Within HSE06, Si on Ga's site next to a vacancy of Ga in wurtzite GaN (P63mc) (charge +1, spin 3/2, about C1 symmetry, nucleus: Ga with 4 N at 1.93 to 1.94 Å, 3.89 Å from the atom with the most spin, mean of 2 alike) (remark: a state with opposed spins is lower; the ground state is unsure) is found to have a ⁶⁹Ga quadrupole coupling constant of 11.1 MHz, an EFG asymmetry parameter η of 0.41, a N↑ − N↓ in the atom's Voronoi cell of -0.004 electrons, a site-projected net spin of s character (PAW sphere) of -0.006 electrons, an integrated p spin density inside the atomic PAW sphere of -0.011 electrons and a d-orbital spin population in the atom's PAW sphere of 0.010 electrons.

Within r²SCAN on HSE06 geometries, a C-for-O substitution (CO) in beta-Ga₂O₃ (charge +3, spin 1/2, on the O site with 3 Ga at a mean 1.91 Å, about C1 symmetry, nucleus: Ga with 5 O at 1.90 to 2.01 Å, 3.41 Å from the atom with the most spin) (remark: this charge is never the stable one) is found to have a ⁶⁹Ga quadrupole coupling constant of 30.2 MHz and a N↑ − N↓ in the atom's Voronoi cell of 0.006 electrons.

Within PBEsol on HSE06 geometries, Zn on In's site in InGaZnO4 (P2/m) (Ga and Zn ordered in rows, charge +1, spin 1, on the In site with 6 O at a mean 2.19 Å, about Cs symmetry, nucleus: Ga with 5 O at 1.87 to 2.16 Å, 3.92 Å from the atom with the most spin) is found to have a ⁶⁹Ga quadrupole coupling constant of -6.61 MHz and a N↑ − N↓ in the atom's Voronoi cell of -0.001 electrons.